Computed values

crystal; case; method; calculated HOMO-LUMO energy gap ΔE_HL [eV]
2H β-gallium selenide; Bi_Se, 25% Bi doping, -0.8% biaxial strain in the (0001) plane; PBE+D3(BJ); 0.000